Calculations on Co₃Pd [Imm2] (-3% uniaxial strain along [100]) with DFT (r2SCAN) yield an electronic density of states near the Fermi level (within about 0.2 eV) of 0.787 states/eV per atom, a ⟨vF⟩ of 3.685 10⁵ m/s, a spin polarization around the Fermi energy of -69.77 % and a largest atomic spin magnetic moment of 1.929 Bohr magnetons.